First-principles data

We ran PET-OMAD-S (machine-learned potential) on Bi2O3 (P-421c) (+0.5% biaxial strain in the (001) plane) and found that its energy relative to the unstrained structure is 0.155 meV/atom and its direction-averaged in-plane stress σip (positive for tension) is 0.294 GPa.
When BaCuFeLuO5 (P4mm) (-0.75% uniaxial strain along [110]) is calculated with MACE-MPA-0 (machine-learned potential) (remark: not the ground state), the energy relative to the unstrained structure is 0.614 meV/atom and the uniaxial stress σ (positive in tension) is -1.929 GPa.
We ran rigid-ion Morse (force field) on Ca2SnO4 (Pbam) (+3% biaxial strain in the (001) plane, other dimensions held) and found that its energy relative to the unstrained structure is 20.32 meV/atom and its direction-averaged in-plane stress σip (positive for tension) is 7.499 GPa.
We ran Stillinger-Weber (force field) on wurtzite CdS (P63mc) (-0.5% uniaxial strain along [1-100]) and found that its energy relative to the unstrained structure is 0.205 meV/atom and its uniaxial stress σ (positive in tension) is -0.516 GPa.
When B7As3Sb4 (R3) (-2.4% biaxial strain in the (0001) plane) is calculated with r²SCAN (remark: doubtful: two programs disagree under PBEsol), the energy relative to the unstrained structure is 19.28 meV/atom.
When SiTe (Cmc21) (+1.5% uniaxial strain along [001], other dimensions held) is calculated with r2SCAN+rVV10, the energy relative to the unstrained structure is 1.954 meV/atom and the uniaxial stress σ (positive in tension) is 1.448 GPa.
We ran MACE-MPA-0 (machine-learned potential) on ScRuZn5 (P4/mmm) (-1.2% biaxial strain in the (001) plane) (remark: doubtful: it relaxed to a cell whose proportions differ from the given one's by over 8%) and found that its energy relative to the unstrained structure is 0.795 meV/atom and its direction-averaged in-plane stress σip (positive for tension) is -0.574 GPa.
When FeNiPt6 (P4/mmm) (+2% biaxial strain in the (001) plane) is calculated with EAM (force field), the energy relative to the unstrained structure is 8.187 meV/atom and the direction-averaged in-plane stress σip (positive for tension) is 4.538 GPa.
We ran r²SCAN on Cd2Zn2Se3Te (C2) (-0.5% biaxial strain in the (001) plane) and found that its energy relative to the unstrained structure is 0.403 meV/atom and its direction-averaged in-plane stress σip (positive for tension) is -0.360 GPa.
We ran PBEsol on Ag2GeS3 (Cmc21) (-3.6% uniaxial strain along [010]) and found that its energy relative to the unstrained structure is 4.464 meV/atom and its uniaxial stress σ (positive in tension) is -1.738 GPa.
We ran MACE-MPA-0 (machine-learned potential) on SrSnO3 (Imma) (+3.6% uniaxial strain along [010], other dimensions held) and found that its energy relative to the unstrained structure is 11.91 meV/atom and its uniaxial stress σ (positive in tension) is 7.275 GPa.
When Rb2S4SeTe (P1) (-1.2% uniaxial strain along [001]) is calculated with r2SCAN+D3(BJ)-ATM, the energy relative to the unstrained structure is 0.235 meV/atom and the uniaxial stress σ (positive in tension) is -0.203 GPa.
When B3CsS5 (P1) (-3% uniaxial strain along [100]) is calculated with PBEsol, the energy relative to the unstrained structure is 3.422 meV/atom and the uniaxial stress σ (positive in tension) is -1.555 GPa.
We ran EAM (force field) on TaCo2Al (Fm-3m) (+2% biaxial strain in the (110) plane, other dimensions held) and found that its energy relative to the unstrained structure is 9.254 meV/atom and its direction-averaged in-plane stress σip (positive for tension) is 5.036 GPa.
We ran SevenNet-l3i5 (machine-learned potential) on NaLi2Rh3S6 (R-3) (-0.8% uniaxial strain along [0001]) and found that its energy relative to the unstrained structure is 0.251 meV/atom and its uniaxial stress σ (positive in tension) is -0.607 GPa.
When CuO2Tl (P63/mmc) (+1.5% biaxial strain in the (0001) plane) is calculated with PBEsol, the energy relative to the unstrained structure is 2.089 meV/atom and the direction-averaged in-plane stress σip (positive for tension) is 1.685 GPa.
We ran PET-OMat-S (machine-learned potential) on Ca2ZrSnS6 (P21/c) (+1.6% biaxial strain in the (001) plane, other dimensions held) and found that its energy relative to the unstrained structure is 5.539 meV/atom and its direction-averaged in-plane stress σip (positive for tension) is 2.346 GPa.
We ran r²SCAN on chalcopyrite As2CdSn (I-42d) (-1.5% biaxial strain in the (001) plane) and found that its energy relative to the unstrained structure is 3.064 meV/atom and its direction-averaged in-plane stress σip (positive for tension) is -1.089 GPa.
When U2Ni3Al (P63/mmc) (+0.8% uniaxial strain along [11-20]) is calculated with r²SCAN (remark: doubtful), the energy relative to the unstrained structure is 0.468 meV/atom and the uniaxial stress σ (positive in tension) is 1.158 GPa.
When Hg3S6Se2Zn5 (P3m1) (+1.6% biaxial strain in the (0001) plane, other dimensions held) is calculated with PBEsol, the energy relative to the unstrained structure is 4.450 meV/atom and the direction-averaged in-plane stress σip (positive for tension) is 2.089 GPa.
We ran MACE-MPA-0 (machine-learned potential) on Bi2GeO5 (Cmc21) (-3.6% uniaxial strain along [010]) and found that its energy relative to the unstrained structure is 5.981 meV/atom and its uniaxial stress σ (positive in tension) is -3.449 GPa.
When Ag3Ni2Y3 (P-62m) (+2% biaxial strain in the (0001) plane, other dimensions held) is calculated with PBEsol, the energy relative to the unstrained structure is 9.531 meV/atom and the direction-averaged in-plane stress σip (positive for tension) is 3.736 GPa.
We ran r2SCAN+D3(BJ) on rhombohedral Sb2Te3 (R-3m) (+3.6% shear strain between [11-20] and [1-100]) and found that its energy relative to the unstrained structure is 3.825 meV/atom and its τ is 1.039 GPa.
When anti-NiAs-type NNb (+3% uniaxial strain along [11-20]) is calculated with PET-OMat-S (machine-learned potential), the energy relative to the unstrained structure is 12.28 meV/atom and the uniaxial stress σ (positive in tension) is 11.75 GPa.
When C6Si3Ta2Ti (P3m1) (+3% biaxial strain in the (11-20) plane) is calculated with HSEsol, the energy relative to the unstrained structure is 28.63 meV/atom and the direction-averaged in-plane stress σip (positive for tension) is 12.80 GPa.
We ran PBEsol on post-perovskite GeMgO3 (Cmcm) (+1% biaxial strain in the (001) plane, other dimensions held) and found that its energy relative to the unstrained structure is 2.328 meV/atom and its direction-averaged in-plane stress σip (positive for tension) is 4.324 GPa.
We ran SG4 on InSb-I (+1.6% biaxial strain in the (110) plane, other dimensions held) and found that its energy relative to the unstrained structure is 5.304 meV/atom and its direction-averaged in-plane stress σip (positive for tension) is 1.500 GPa.
We ran PBEsol on wurtzite InN (P63mc) (+3% shear strain between [11-20] and [1-100]) and found that its energy relative to the unstrained structure is 2.310 meV/atom and its τ is 1.604 GPa.
We ran CHGNet 0.3.0 (machine-learned potential) on cubic O3SrV (Pm-3m) (+1% uniaxial strain along [110]) and found that its energy relative to the unstrained structure is 0.333 meV/atom and its uniaxial stress σ (positive in tension) is 0.688 GPa.
We ran MACE-MPA-0 (machine-learned potential) on Hf6Sb2V (P-62m) (+1.8% shear strain between [1-100] and [0001]) and found that its energy relative to the unstrained structure is 1.513 meV/atom and its τ is 1.270 GPa.
When ScAg2O4 (I41/a) (-1% biaxial strain in the (001) plane) is calculated with PET-OMat-S (machine-learned potential), the energy relative to the unstrained structure is 1.819 meV/atom and the direction-averaged in-plane stress σip (positive for tension) is -2.483 GPa.
We ran MACE-MPA-0 (machine-learned potential) on CoPt2 (I4/mmm) (+2% biaxial strain in the (001) plane) and found that its energy relative to the unstrained structure is 10.64 meV/atom and its direction-averaged in-plane stress σip (positive for tension) is 5.610 GPa.